| formula | symmetry | method | V/N [Å^3/atom] |
|---|---|---|---|
| V12CoSn3 | #47 | DFT-r2SCAN | 15 |
| CmSbO4 | #14 | DFT-r2SCAN | 13 |
| NbCoRuZn | #216 | DFT-r2SCAN | 14 |
| Rh2VTe6 | #12 | r²SCAN+rVV10 | 26 |
| BaCuCrF7 | #5 | r²SCAN+U | 13 |
| La2PdPtSb2 | P3m1 | r²SCAN+rVV10 | 25 |
| K6EuI8 | #225 | r²SCAN+rVV10 | 45 |
| Ti5FeRh6 | Immm | DFT-r2SCAN | 14 |
| Hf5Fe3 | P4/mmm | DFT-r2SCAN | 17 |
| Ba2MgBiSb | #36 | r²SCAN+rVV10 | 39 |
| Ag2ScInSe4 | #82 | r²SCAN+rVV10 | 27 |
| NaGaP | C2/m | DFT-r2SCAN | 21 |